Simulation summary

compound & space group & case & theory & remark & result \\
\hline
Ti2CoCu3Al2 & Pm & - & HSE06 & - & average DOS within approximately ±0.4 eV of the Fermi level 0.430 states/eV per atom \\
TiNi2ZnAl4 & I4/mmm, No. 139 & - & PBEsol & doubtful: it relaxed to a cell whose proportions differ from the given one's by over 8% & average DOS within approximately ±0.4 eV of the Fermi level 0.423 states/eV per atom \\
D022 NbAl3 & I4/mmm, No. 139 & substitutional gold impurity at the niobium site, 1 out of 9 & MS0 & doubtful: it includes the strain energy of another functional's geometry & substitutional energy 1.64 eV \\
Sr4Ca3Zn2 & C2/m, No. 12 & - & HSE06 & doubtful: it includes the strain energy of another functional's geometry & heat of formation -0.05 eV per atom \\
NbFeNiGa & I-4m2, No. 119 & - & r²SCAN+rVV10 & - & cell volume per atom 12.8 Å³/atom \\
GdNi2 & Fd-3m & La substituting for Gd, 1 in 8 & PBEsol & - & average DOS within approximately ±0.4 eV of the Fermi level 0.682 states/eV per atom; spin polarization near the Fermi level -4.52 %; total magnetic moment per cell 49.56 μ_B; largest local magnetic moment (spin contribution) 6.990 μ_B \\
KHTeOF4 & P21, No. 4 & neutral fluorine monovacancy (site 3 of 4), calculated in a cell of 32 atoms & r²SCAN+D3(BJ) & - & total magnetic moment per cell 1 μ_B; largest local magnetic moment (spin contribution) 0.161 μ_B \\
PtNi3Al4 & I4/mmm, No. 139 & (100) surface, 4.1 Å thin film & HISS & - & work function Φ 4.91 eV \\
GaAl2B2N5 & Imm2, No. 44 & - & r²SCAN+SOC & - & me* 0.42 m₀ \\
CaCuAl & I4/mmm, No. 139 & neutral calcium monovacancy, calculated in a cell of 30 atoms & LDA & - & average DOS within approximately ±0.4 eV of the Fermi level 0.441 states/eV per atom \\
TaW3Se6Te2 & P-6m2, No. 187 & neutral tungsten monovacancy (next to 6 Se), 36-atom supercell, referenced to the pure elements & HSE06 & doubtful: it includes the strain energy of another functional's geometry & defect formation enthalpy ΔHf 5.44 eV \\
NbPtPd4 & Cmmm, No. 65 & (100) surface, 5.9 Å thin film & PBEsol & - & work function Φ 4.78 eV \\
Sc5AsSe4 & Immm & (100) surface, 3.8 Å film & PBEsol & doubtful: the cell's symmetry or starting geometry may have kept it from a lower structure & surface energy 0.99 J/m2 \\
Ag2Al & P4/nmm, No. 129 & (100) surface, 7.1 Å thin film & MS-PBEl & - & calculated bandgap 0.00 eV \\
PdNi3 & R-3m, No. 166 & (11-20) surface, 6.4 Å thin film & vdW-DF2 & - & work function Φ 5.06 eV \\
AuAsTe4 & C2/m, No. 12 & (010) surface, 4.2 Å thin film & PBEsol & - & surface energy 0.35 J/m2 \\